{"formula": "BeSeO3", "sg": "Pbca", "xc": "r2SCAN shifted to the HSE06 gap", "refractive index n_a at 589 nm": 1.73, "refractive index n along [010] at λ = 589 nm": 1.82, "refractive index n in the crystallographic c direction at λ = 589 nm": 1.88}
{"formula": "Mn3PaO6", "sg": "P1", "xc": "r2SCAN+U shifted to the HSE06 gap", "index of refraction at 58° to the b-axis for a wavelength of 589 nm": 2.12, "refractive index at 589 nm at 12° to the c axis": 2.47, "refractive index at 589 nm in a direction 15° from the a axis": 2.55}
{"formula": "Na2BrO6Cl", "sg": "P2_1", "xc": "r2SCAN shifted to the HSE06 gap", "refractive index at 589 nm at 45° to the c axis": 1.68, "refractive index n along [010] at λ = 589 nm": 1.69, "refractive index at 589 nm in a direction 44° from the a axis": 1.70}
{"formula": "Al6Mg2CaO12", "sg": "P-6", "xc": "r2SCAN shifted to the HSE06 gap", "refractive index for 589 nm light polarised normal to the c axis": 1.75, "refractive index n in the crystallographic c direction at λ = 589 nm": 1.73}
{"formula": "C4H3CuI2N2", "sg": "P2_12_12_1", "xc": "r2SCAN+rVV10 shifted to the HSE06 gap", "refractive index n_a at 589 nm": 1.96, "refractive index n along [010] at λ = 589 nm": 2.38, "refractive index n in the crystallographic c direction at λ = 589 nm": 2.10}
{"formula": "YOBr", "sg": "P4/nmm", "xc": "r2SCAN+rVV10 shifted to the HSE06 gap", "refractive index for 589 nm light polarised normal to the c axis": 2.05, "refractive index n in the crystallographic c direction at λ = 589 nm": 1.95}
{"formula": "Ga2Se2S", "sg": "Cc", "xc": "r2SCAN shifted to the HSE06 gap", "refractive index at 589 nm in a direction 3° from the a axis": 2.70, "refractive index n along [010] at λ = 589 nm": 2.74, "refractive index (589 nm, nearly ⊥ ab plane)": 2.83}
{"formula": "ScLuO3", "sg": "P6_3/mmc", "xc": "r2SCAN shifted to the HSE06 gap", "refractive index for 589 nm light polarised normal to the c axis": 1.97, "refractive index n in the crystallographic c direction at λ = 589 nm": 1.96}